[DFT (r2SCAN)] AgNbPd6 (P4/mmm, no. 123): Nb–Pd nearest-neighbor distance = 2.74 Å, nearest-neighbour Pd–Pd distance = 2.74 Å, Pd–Ag nearest-neighbor distance = 2.79 Å
[DFT (r2SCAN)] Fe2NiW (I-4m2, no. 119): nearest-neighbour Fe–Fe distance = 2.56 Å, W–Fe nearest-neighbor distance = 2.56 Å, W–Ni nearest-neighbor distance = 2.56 Å
[DFT (r2SCAN)] AlBaGa2Ge (Imm2, no. 44): nearest-neighbour Ga–Ga distance = 2.63 Å, Ga–Ge nearest-neighbor distance = 2.64 Å, Al–Ge nearest-neighbor distance = 2.66 Å, Ba–Ga nearest-neighbor distance = 3.46 Å
[r2SCAN+U] CsMn(HSO4)(SO4)·2H2O (P1, no. 1): H–O nearest-neighbor distance = 0.97 Å, S–O nearest-neighbor distance = 1.45 Å, Mn–O nearest-neighbor distance = 2.12 Å, Cs–O nearest-neighbor distance = 3.08 Å
[DFT (r2SCAN)] Al2Ba2CaPt7 (R-3m, no. 166): Pt–Al nearest-neighbor distance = 2.48 Å, nearest-neighbour Pt–Pt distance = 2.78 Å, Ca–Al nearest-neighbor distance = 3.25 Å, Ba–Pt nearest-neighbor distance = 3.31 Å
[r2SCAN+rVV10] Er3HoS8Tl4 (R-3m, no. 166): Er–S nearest-neighbor distance = 2.72 Å, Ho–S nearest-neighbor distance = 2.72 Å, Tl–S nearest-neighbor distance = 3.20 Å
[DFT (r2SCAN)] Ga4La2Pt3Sn (P-4m2, no. 115): Pt–Ga nearest-neighbor distance = 2.45 Å, Ga–Sn nearest-neighbor distance = 2.70 Å, La–Ga nearest-neighbor distance = 3.32 Å
[r2SCAN+U] O24P6V3W (P1, no. 1): P–O nearest-neighbor distance = 1.50 Å, V–O nearest-neighbor distance = 1.84 Å, W–O nearest-neighbor distance = 1.88 Å
[DFT (r2SCAN)] Co3Y (Cmcm, no. 63): nearest-neighbour Co–Co distance = 2.39 Å, Y–Co nearest-neighbor distance = 2.85 Å
[DFT (r2SCAN)] CoRbS3Zr (P2_1/m, no. 11): Co–S nearest-neighbor distance = 2.28 Å, Zr–S nearest-neighbor distance = 2.53 Å, Rb–S nearest-neighbor distance = 3.29 Å
[r2SCAN+rVV10] NiSb5Y10 (Pmc2_1, no. 26): Y–Ni nearest-neighbor distance = 2.68 Å, Y–Sb nearest-neighbor distance = 3.00 Å
[DFT (r2SCAN)] C3S3Ta4Ti2 (C2/c, no. 15): Ti–C nearest-neighbor distance = 2.16 Å, Ta–C nearest-neighbor distance = 2.17 Å, Ti–S nearest-neighbor distance = 2.56 Å
[DFT (r2SCAN)] Al2Pd3Ti (P4/mmm, no. 123): Pd–Al nearest-neighbor distance = 2.59 Å, Ti–Pd nearest-neighbor distance = 2.82 Å
[DFT (r2SCAN)] B10NiTh2 (Pbam, no. 55): nearest-neighbour B–B distance = 1.67 Å, Ni–B nearest-neighbor distance = 2.11 Å, Th–B nearest-neighbor distance = 2.90 Å
[r2SCAN+rVV10] AsAuRb2S4 (P2_1/m, no. 11): As–S nearest-neighbor distance = 2.14 Å, Au–S nearest-neighbor distance = 2.30 Å, Rb–S nearest-neighbor distance = 3.30 Å
[DFT (r2SCAN)] Al2Ni3Zn (P4/mmm, no. 123): Ni–Al nearest-neighbor distance = 2.45 Å, Ni–Zn nearest-neighbor distance = 2.50 Å